First-principles data

We ran r2SCAN meta-GGA on an O atom (bonded to 3 Ga; 3.99 Å from the defect) at an O vacancy holding two H (charge 0; as two H on metals; the missing O was bonded to 1 In and 2 Ga; nearest metals Ga at 2.0 Å, In at 2.0 Å, Ga at 2.4 Å, Ga at 3.0 Å and Ga at 3.2 Å) in amorphous oxide of In and Ga in the atomic ratio 1:5 (remark: such values missed their lab check; a learned potential made the glass) and found that its NQCC C_Q for ¹⁷O is 6.00 MHz and its electric field gradient asymmetry parameter is 0.06. We ran optB88-vdW//rev-vdW-DF2 on the reaction Zr(MeCp)2* + H* → Zr(MeCp)* + MeCpH* on Al-terminated D023-ZrAl3(110) (MeCpH: 1-methylcyclopentadiene) (remark: the same calculation in rev-vdW-DF2 missed its lab check; the saddle is only one stage's, and another may be higher; DFT didn't follow the whole path; an earlier saddle may be higher) and found that its activation barrier with respect to the separately adsorbed reactants is 0.77 eV.